First-principles data

- BaTi$_{2}$As$_{2}$ [I4/mmm]: r2SCAN theoretical band gap E$_{g}$ 0.0 eV